Calculated properties

LiYbAs [Pnma] by r2SCAN → plasma frequency 0.61 eV, rms Fermi velocity 1.51 ×10⁵ m/s, resistivity times mean free path 268 ×10⁻¹⁶ Ω m², lowest plasma frequency 0.42 eV, highest plasma frequency 0.84 eV, resistivity times mean free path along best axis 167 ×10⁻¹⁶ Ω m²
tetragonal Ga₂PtNiCo₂Mn₂ [P-4m2] by r2SCAN → colour CIELAB (L*) 76, colour CIELAB (a*) -1, colour CIELAB (b*) 5, colour CIELAB (C*) 5
monoclinic Bi₂Ba₅ [C2/c] by r2SCAN+rVV10 → elastic constant (C44) 14.0 GPa, elastic constant (C55) 15.2 GPa, elastic constant (C66) 5.4 GPa, elastic constant (C15) 0.5 GPa, elastic constant (C25) -1.5 GPa, elastic constant (C35) 1.3 GPa
triclinic C₈H₂₂Al₂F₂N₂O₈P₂ [P-1] by r2SCAN+rVV10 → gap slope with pressure 169 meV/GPa, calculated gap slope with log volume -3.21 eV, calculated least direct gap slope with log volume -3.32 eV, hydrostatic bulk modulus 19.0 GPa
cubic RhCoHfMg [F-43m] by r2SCAN → nearest neighbours (Hf–Co) 2.71 Å, nearest neighbours (Mg–Co) 2.71 Å, nearest neighbours (Mg–Rh) 2.71 Å
cubic Mn₅CoS₈ [F-43m] by r2SCAN → magnetisation 0.37 T, spin polarisation at Fermi level 100 %
orthorhombic NbFeSr₄O₈ [Cmmm] by r2SCAN+U shifted to the HSE06 gap → onset of direct absorption at 1 per μm 3.67 eV, calculated onset above band gap 0.60 eV, onset of direct absorption at 10 per μm 4.41 eV, direct absorption at 589 nm 0.00 per μm, efficiency of an ideal solar cell 0.5 μm thick by direct absorption 0.6 %
Fe3V2P6O24Te [P1] by r2SCAN+U → mean Bader charge (Fe) 2.05 e, mean Bader charge (V) 1.87 e, mean Bader charge (P) 3.89 e, mean Bader charge (O) -1.49 e, mean Bader charge (Te) 2.55 e